Simulation summary

Formula & System & Method & Remark & Result \\
\hline
O dangling bond (backed by three Hf) with added H near the interface of amorphous HfO2 on monolayer MoS2 & 1.5 Å into the amorphous HfO2 from interface 2 & HISS & one site in one model; a lower structure may be missing; not checked against measurements & passivation reaction energy (negative if exothermic) exchanging atoms with H2 molecules (Fermi level at mid-gap of monolayer MoS2) -2.16 eV \\
In on Si's site with added H near the interface of Si4O5N2 on Si(001) & 3.4 Å into the Si from interface 1 & HISS & one site in one model; not checked against measurements & passivation reaction energy (negative if exothermic) exchanging atoms with H2 molecules (Fermi level at mid-gap of Si) -0.01 eV \\
N_Si + H near the Si2N2O/Si(001) interface & 3.9 Å into the Si from interface 1 & HISS & one site in one model; an unsure charge correction; not checked against measurements & passivation reaction energy (negative if exothermic) exchanging atoms with H2 molecules (Fermi level at mid-gap of Si) -2.32 eV \\
V_O–H complex near the m-HfO2(001)/a-SiO2 interface & 2.5 Å into the monoclinic HfO2 from interface 1 & r2SCAN & one site in one model; a nearby site is lower; a lower state of another sort isn't counted; not checked against measurements & passivation reaction energy (negative if exothermic) exchanging atoms with H2 molecules (Fermi level at mid-gap of monoclinic HfO2) -0.86 eV \\
O on N's site with added H near the interface of Si3N4 on the polar faces of Al0.25Ga0.75N & 4.1 Å into the Al0.25Ga0.75N from interface 1, the metal face, (0001), of Al0.25Ga0.75N against Si3N4 & r2SCAN & one site in one model; the passivant doesn't stay bonded at the defect; its depth differs with its charge; not checked against measurements & passivation reaction energy (negative if exothermic) exchanging atoms with H2 molecules (Fermi level at mid-gap of Al0.25Ga0.75N) 1.52 eV \\
Sn on Ga's site with added H near the interface of amorphous Al2O3 on β-Ga2O3(-201) & 7.0 Å into the β-Ga2O3 from interface 1 & HISS & one site in one model; its depth differs with its charge; not checked against measurements & passivation reaction energy (negative if exothermic) exchanging atoms with H2 molecules (Fermi level at mid-gap of β-Ga2O3) -0.53 eV \\
S on Si's site with added H near the HfO2/SiO2/Si0.75Ge0.25(001) interface, with Si0.75Ge0.25 strained to Si & 2.5 Å into the Si0.75Ge0.25 from interface 1, the upper (001) face of Si0.75Ge0.25 against SiO2 & HISS & one site in one model; includes a wider rearrangement of the stack; not checked against measurements & passivation reaction energy (negative if exothermic) exchanging atoms with H2 molecules (Fermi level at mid-gap of Si0.75Ge0.25) -0.62 eV \\
aluminum substituting for silicon with added hydrogen close to the interface of SiO2 with the (0001) and (000-1) faces of 4H-SiC & 5.9 Å into the 4H-SiC from interface 1, the Si face, (0001), of 4H-SiC against SiO2 & HSE06 & one site in one model; not checked against measurements & passivation reaction energy (negative if exothermic) exchanging atoms with H2 molecules (Fermi level at mid-gap of 4H-SiC) 1.06 eV \\